Computed values

Q: What does r2SCAN+rVV10 give for trigonal Y3Te2S (space group P-3m1)?
A: The shear modulus G is 33 GPa and the Young's modulus is 87 GPa.

Task: estimate the r²SCAN result for Pt3GaB (space group R32).
Answer: plasma energy ħω_p (r2SCAN) 3.23 eV, ρ(300 K) for 8 nm × 8 nm wire from r2SCAN 49.4 μΩ cm, phonon-limited resistivity at 77 K from the Ziman formula (r2SCAN) 10.70 μΩ cm, Drude scattering time τ at 300 K 9.1 fs, temperature coefficient of the phonon-limited resistivity at 300 K in r2SCAN 0.357 % per K and resistivity ratio of the least conductive to the most conductive direction at the r2SCAN level 2.05

Q: What does r2SCAN, intrinsic part, bands filled at 300 K give for tetragonal TaSe4 (space group P4/mcc)?
A: The unconventional spin Hall conductivity (r²SCAN, spin polarisation along the spin flow) is 57 ħ/e S/cm and the spin Hall conductivity (r2SCAN) is 29 ħ/e S/cm.

Q: What does r2SCAN+rVV10 give for tetragonal AlHg2AgSe4 (space group I-42m)?
A: The shear modulus G is 14 GPa and the Young's modulus is 39 GPa.